DFT results

GeH4 adsorbed on the amorphous HfO2 surface carrying 6.7 OH per square nanometre, molecular adsorption, coverage 0.84 nm⁻² by rev-vdW-DF2//r2SCAN+rVV10 (remark: not checked against measurements; one small patch, and a learned potential made the glass) -> adsorption energy (negative if bound) -0.32 eV
Si-terminated IrSi(011) slab (axes b < a < c) carrying adsorbed SiF3 by rev-vdW-DF2 (remark: this method missed its lab check) -> formation energy (against HF(g), SiH4(g) and H2(g)) -5.07 eV
net ALD reaction NbF5(g) + 13/4 SiH2Cl2(g) → NbSi2(s) + 13/2 HCl(g) + 5/4 SiF4(g) by optB88-vdW//rev-vdW-DF2 (remark: this method missed its lab check, putting depositions too far uphill) -> electronic reaction energy 2.12 eV, reaction free energy with each gas at 1 bar (200 °C) 0.27 eV, reaction free energy with each gas at 1 bar (300 °C) -0.10 eV, reaction free energy with each gas at 1 bar (400 °C) -0.47 eV
nitrogen–tin neutral-atom pair in isolation, lowest electronic state found, relative to the separated-atom limit by scalar-relativistic r2SCAN (remark: not checked against measurements) -> interaction energy (0.15 Å apart) 11427.9 eV, interaction energy (0.2 Å apart) 6651.2 eV, interaction energy (0.25 Å apart) 4128.1 eV, interaction energy (0.3 Å apart) 2704.5 eV, interaction energy (0.35 Å apart) 1867.3 eV, interaction energy (0.4 Å apart) 1345.4 eV
cleavage of the SiH2–F bond in gas-phase SiH2F by B2GP-PLYP-D3(BJ)//ωB97X-D3(BJ) (remark: not checked against measurements) -> bond dissociation energy at 0 K 5.44 eV
the aqueous cleavage of the Ge-H bond of Ge(SiH3)(OH)2-H (a cluster model of SiGe) by HF2⁻, 3 further explicit waters, etchant at 1 mol/L, associative path by PBE0-D3(BJ)/SMD//B3LYP-D4 (remark: this method missed its lab check; ωB97M-V's barriers for Ge and SiGe are far above those from measured etch rates) -> Gibbs energy barrier at 25 °C (largest rise from the reactants or any minimum reached first) 104.9 kJ/mol, log10 of the Eyring rate per bond in s⁻¹ (25 °C, 1 mol/L of etchant) -5.6
the gas-phase dissociation Zr(OMe)4⁻ → Zr(OMe)3⁻ + OCH3 by ωB97M-V//ωB97X-D3(BJ) (remark: not checked against measurements; the ion is at best metastable) -> dissociation energy at 0 K 4.02 eV
sinoite (disilicon dinitride oxide), Al_Si–H_i center, charge +1, spin 1/2, about C1 symmetry, nucleus: Al with 1 O at 1.68 Å and 3 N at 1.78 to 1.93 Å, part of the defect, 1.88 Å from the atom with the most spin by DD-PBE0 on HSE06 geometries (remark: the sign means little, as η is near 1) -> quadrupole coupling eQVzz/h of ²⁷Al -12.9 MHz
substitutional N at the O site in low-density amorphous InGaZnO4 (ρ = 4.75 g/cm³), fourfold oxygen site, bonds before substitution 1.95, 2.00 and 2.05 Å to Zn and 2.06 Å to In, εF at the CBM, ½N2 and ½O2 as references by DFT-HSE06 (remark: a learned potential made the glass; not checked against measurements, and a related check on crystals missed; a single hole may be bound too weakly; one site in one model) -> formation energy (charge 0) 4.89 eV
silicon, point defect Zr_i, charge +2, spin 1, about C3v symmetry, nucleus: Zr with 10 Si at 2.52 to 2.85 Å, part of the defect and with the most spin by r2SCAN on HSE06 geometries (remark: hardly checked against measurements for such a metal; much of the isotropic part may be the PAW potential's error; the isotropic part is numerically unsure by about 3 MHz; the orbital term is left out, and may be large; the isotropic part lacks core polarization; in a test radical the isotropic part was over 25% off the all-electron value) -> isotropic ⁹¹Zr hyperfine coupling a 5.22 MHz
cleavage of the LaH2–H bond in gas-phase LaH3 by PBE0-D3(BJ)//ωB97X-D3(BJ) (remark: not checked against measurements) -> bond dissociation energy at 0 K 2.78 eV
the intermediate in the aqueous cleavage of the Sn-O bond of Sn(OH)3-OSn(OH)3 (a cluster model of SnO2) by HF, 4 further explicit waters, etchant at 1 mol/L, a path on which the metal first binds the new group; at this point: with the bond whole and a new group other than water on the metal by ωB97M-V/SMD//B3LYP-D4 -> Sn-O Wiberg bond order (bond to the leaving group) 0.40, intrinsic atomic orbital charge on the central Sn 1.99 e, intrinsic atomic orbital charge on the leaving O -0.85 e, Sn-F Wiberg bond order (new bond) 0.46
hydroxylated m-ZrO2(-111) slab carrying 4.5 bridging OH per nm², reaction MoCl5 → MoCl4* + Cl* at a full inhibitor layer of aniline (bound by aniline + OH* → C6H6N* + H2O; 2.3 per nm²), 1.33 nm² supercell by r2SCAN+rVV10 (remark: not checked against measurements; an unconfirmed saddle; other bonds change too) -> transition-state energy (relative to the separated reactants) -1.79 eV, activation barrier (from the adsorbed state) 0.35 eV, shift of the transition-state energy by the inhibitor (inhibited less uninhibited surface, each at its best site) 1.14 eV
amorphous In-Ga-Zn oxide (In:Ga:Zn = 1:1:2), O atom (bonded to 2 In and 1 Ga; 3.51 Å from the defect) at interstitial H (charge +1; as a hydroxyl; nearest metals Ga at 2.4 Å, Zn at 2.5 Å, Ga at 3.2 Å, In at 3.3 Å and In at 3.6 Å) by HSE06 on r2SCAN geometries (remark: such values missed their lab check; a learned potential made the glass) -> quadrupole coupling C_Q of ¹⁷O 6.23 MHz
IrF3 adsorbed on Al/Ir-terminated IrAl(110) by RPBE//rev-vdW-DF2 (remark: the same calculation in rev-vdW-DF2 missed its lab check) -> adsorption energy (negative if bound) -4.26 eV, formation energy (against Ir(s), HF(g) and H2(g)) 0.66 eV
wurtzite-type GaN with lithium substituted on 8.33% and phosphorus on 8.33% of the cation sites, cell and ions relaxed to zero stress, one Ga40Li4P4N48 SQS cell, single ferroelectric domain by DFT-r2SCAN (remark: not checked against measurements; functionals disagree widely) -> piezoelectric constant e33 0.35 C/m²
Ta(OMe)5 adsorbed on α-cristobalite SiO2(101) with 4.9 single silanols per nm², molecular adsorption, coverage 0.61 nm⁻² by r2SCAN+rVV10 -> shortest bond from adsorbate Ta to surface O 2.35 Å, shortest hydrogen bond (O-H···O, from the surface's H to the acceptor) 1.57 Å, largest change in Ta-O bond length on adsorption 0.071 Å, largest change in C-O bond length on adsorption 0.024 Å
c-boron nitride, point defect F_N, charge state q = 0 by PBEsol (partly with r2SCAN force constants) + T-matrix and Boltzmann transport (remark: the same calculation in r2SCAN missed its lab check; from a small supercell, whose images affect the defect strongly; rough, as a distortion around the defect is nearly unstable) -> lattice thermal conductivity at 300 K (1e17 defects/cm³) 865 W/(m K), lattice thermal conductivity at 300 K (1e18 defects/cm³) 842 W/(m K), lattice thermal conductivity at 300 K (1e19 defects/cm³) 727 W/(m K), lattice thermal conductivity at 300 K (1e20 defects/cm³) 388 W/(m K), lattice thermal conductivity at 300 K (1e21 defects/cm³) 120 W/(m K)
the reaction Si3H8* → SiH3SiHSiH3* + H* on Co/Si-terminated CoSi(100) by RPBE//rev-vdW-DF2 (remark: it probably has a faster way to split; no saddle was found on the path) -> energy of the proposed path's top relative to the gas-phase reactant -1.79 eV
SiF2 adsorbed on the Si-terminated C54 TiSi2(111) surface by rev-vdW-DF2 -> zero-point energy change on adsorption 0.05 eV, net Bader charge on the adsorbate -0.23 e, work function change on adsorption (one adsorbate per 1.36 nm²) 0.25 eV, highest harmonic wavenumber of the adsorbate 821 cm-1
hexagonal magnesium diboride, structure optimized with r2SCAN by PBEsol + Boltzmann transport with a constant relaxation time (remark: the same calculation in r2SCAN missed its lab check on Hall coefficients for a constant mean free path) -> ordinary weak-field Hall coefficient at 295 K (negative if electron-like) (field along a) -0.681 ×10⁻¹⁰ m³/C, ordinary weak-field Hall coefficient at 295 K (negative if electron-like) (field along c) 2.09 ×10⁻¹⁰ m³/C, ordinary weak-field Hall coefficient at 295 K (negative if electron-like) (averaged over directions) 0.242 ×10⁻¹⁰ m³/C
Hg2Sr (space group P6/mmm), structure optimized with r2SCAN by DFT-r2SCAN (remark: the lattice has imaginary phonons at 295 K in one or more functionals) -> ballistic conductance per area (across the (0001) plane) 0.380 ×10¹⁵ S/m², ballistic conductance per area (across the (10-10) plane) 0.437 ×10¹⁵ S/m², ballistic conductance per area (across the (11-20) plane) 0.425 ×10¹⁵ S/m², ballistic conductance per area (across the (10-11) plane) 0.466 ×10¹⁵ S/m²
the reaction CH2* → CH* + H* on Si-terminated TaSi2(10-12) by harmonic transition-state theory on RPBE//rev-vdW-DF2 (remark: the surface itself rearranges) -> log10 of the forward rate constant in s⁻¹ (200 °C) 8.2, log10 of the forward rate constant in s⁻¹ (300 °C) 9.1, log10 of the forward rate constant in s⁻¹ (400 °C) 9.6
gaseous BMe2I, name: iododimethylborane by r2SCAN-D4//ωB97X-D3(BJ) (remark: not checked against measurements; the ion is at best metastable) -> adiabatic electron affinity 0.20 eV, anion vertical detachment energy 1.04 eV
amorphous indium gallium zinc oxide with an atomic ratio of In:Ga:Zn = 4:2:3, O atom (bonded to 2 In and 1 Ga; 3.44 Å from the defect) at an O vacancy holding one H (charge -1; as H on metal; the missing O was bonded to 2 In and 1 Ga; nearest metals Ga at 1.7 Å, In at 2.1 Å, Zn at 2.7 Å, In at 3.4 Å and Zn at 3.5 Å) by LAK on r2SCAN geometries (remark: such values missed their lab check; a learned potential made the glass; it may ionize in a larger cell; metals trap two of the electrons, and in HSE06 such forms are almost never as stable as charge +1; includes a lasting rearrangement of the glass) -> quadrupole coupling C_Q of ¹⁷O 4.17 MHz
pseudomorphic Nb overlayer on clean TiC(100), 3 ML thick by r2SCAN+rVV10 -> work function 4.08 eV, shortest distance from the first layer to substrate C 2.14 Å, Bader charge per atom of the first layer 0.35 e, magnitude of the top layer's Hirshfeld spin moment per atom 0.00 μB, top layer's d-band centre relative to the Fermi level 0.77 eV
Si(GeH3)Cl2⁺ + Cl + 2e⁻ channel in electron ionization of gaseous Si(GeH3)Cl3 by r2SCAN-D4//ωB97X-D3(BJ) (remark: not checked against measurements) -> thermochemical threshold energy at 0 K 11.84 eV
gallium nitride, point defect Cr_Ga, charge state +1, 2 unpaired electrons, free-carrier scattering neglected, defect concentration 1 × 10²⁰ cm⁻³ by PBEsol (partly with r2SCAN force constants) + T-matrix and Boltzmann transport (remark: the same calculation in r2SCAN missed its lab check on dopants that give free carriers; the defect's scattering is probably a little low; leaves out scattering by the defect's spin or reorientation; the change in the bonds probably reaches beyond the atoms calculated; from a small supercell, whose images affect the defect strongly) -> lattice thermal conductivity at 300 K (perpendicular to c) 178 W/(m K), lattice thermal conductivity at 300 K (along c) 173 W/(m K)
fluorine–potassium neutral-atom pair in isolation, spin treatment: unrestricted, state: lowest found by scalar-relativistic r2SCAN -> expectation value of S² (0.125 Å apart) 1.00, expectation value of S² (0.15 Å apart) 1.00, expectation value of S² (0.2 Å apart) 1.00, expectation value of S² (0.25 Å apart) 1.00, expectation value of S² (0.3 Å apart) 1.00, expectation value of S² (0.35 Å apart) 1.00
cobalt disilicide, A-type step on the (111) surface, fluorite structure, unreconstructed, terrace ending in a whole Si-Co-Si layer, one layer high, from the vicinal (113) surface with terraces 5.4 Å wide, second lowest-energy edge termination in PBEsol at midway chemical potentials, whose least coordinated atom is Si with 5 neighbours, stoichiometric, for the Si atom with 8 neighbours within 2.76 Å by DFT-PBEsol -> outward displacement from the bulk site (normal to the vicinal surface) 0.05 Å, mean change in its bond lengths from the bulk 0.5 %
HF2⁻-mediated Si–Ge bond scission in the SiGe model cluster SiH(GeH3)F-GeH3 in water, 3 added explicit waters, c(etchant) = 1 mol/L, along the associative path by LC-ωPBE-D3(BJ)/SMD//B3LYP-D4 (remark: this method missed its lab check; no saddle was found, so a constrained structure stands in for it) -> Gibbs energy of the first transition state relative to the separated reactants (Si-F forms, 25 °C) 35.9 kJ/mol, Gibbs energy of the second transition state relative to the separated reactants (Si-Ge breaks, 25 °C) 77.2 kJ/mol
dititanium nitride (space group P42/mnm), point defect Ge_N by DFT-r2SCAN (remark: not checked against measurements) -> solution energy (against bulk Ge and N2) 6.04 eV